First-principles data

* wurtzite aluminium nitride, substitutional Pd on the Al site, charge 0, spin 3/2, about C3v symmetry, nucleus: N with 4 Al at 1.88 to 1.90 Å, 4.8 Å from the atom with the most spin, mean of 6 alike: DFT-HSE06 isotropic hyperfine parameter A_iso of ¹⁴N 0.71 MHz, axial part b of the ¹⁴N hyperfine interaction (A∥ = a_iso + 2b) 0.31 MHz, CQ(¹⁴N) -0.14 MHz, EFG asymmetry (Vxx − Vyy)/Vzz 0.23, Voronoi spin population of the atom 0.014 electrons, atomic s spin population ρs (PAW sphere) 0.001 electrons